When 1/6[-1-12](111) slip in ZrC in Fm-3m, no. 225 is calculated with r²SCAN (remark: not checked against measurements; this path leads to another fault), the γus (normal and lateral relaxation) is 2723 mJ/m² and the normalized displacement at the GSFE curve maximum, with sideways relaxation also allowed is 0.92.
We ran r²SCAN on 1/3[1-100](0001) slip in GaP in P63mc, no. 186 (in the glide set) (remark: not checked against measurements) and found that its γ_usf with in-plane atomic positions held fixed and relaxation along the plane normal is 1414 mJ/m², its fractional slip displacement at the energy maximum, relaxed only along the plane normal is 0.5, its peak restoring shear stress from the GSFE curve, normal-only relaxation is 21.09 GPa and its generalised stacking fault energy at complete slip, with relaxation restricted to the normal direction is -34.7 mJ/m².
We ran r²SCAN on slip by 1/2[1-10] on (111) in NiSi2 in Fm-3m (between atomic planes 1.52 Å apart, under 2% compressive biaxial strain in the plane) (remark: not checked against measurements) and found that its γ_usf with in-plane atomic positions held fixed and relaxation along the plane normal is 967 mJ/m², its fractional slip displacement at the energy maximum, relaxed only along the plane normal is 0.43 and its peak restoring shear stress from the GSFE curve, normal-only relaxation is 12.78 GPa.
We ran PBEsol on r2SCAN geometries on slip by 1/2[1-10] on (110) in ZnS in F-43m (remark: not checked against measurements) and found that its γ_usf with in-plane atomic positions held fixed and relaxation along the plane normal is 1124 mJ/m².